First-principles data

Ru(0001)-(2×2) with 0.25 ML of O in hcp sites, surface Ru atom (bonded to O and 9 Ru, and to O of the adsorbate; 1.1 Å below the adsorbate-free surface's top heavy atom; one of 2 alike) beside intact adsorbed O3, θ = 0.99 nm⁻² by RPBE ΔSCF on r2SCAN+rVV10 geometries (remark: at best metastable, as a reacted form is lower) → core-level Ru 3d5/2 binding energy (from the Fermi level, calibrated to one measured line) 280.26 eV, core-level Ru 3d5/2 binding-energy shift (relative to the substrate's own line) 0.27 eV
clean RuAl(110) slab, surface Ru atom (bonded to 6 Al and 4 Ru, and to 2 Cl of the adsorbate; 0.2 Å above the adsorbate-free surface's top heavy atom) beside reacted MoCl5 (split into Cl4Mo (on Al and Ru) and Cl (on Al and Ru)), θ = 1.00 nm⁻² by PBEsol ΔSCF on r2SCAN+rVV10 geometries (remark: its lab check passed, but had no case like this; its calibration, in a metal, may not carry over; other products may be lower) → core-level Ru 3d5/2 binding energy (from the Fermi level, calibrated to one measured line) 278.81 eV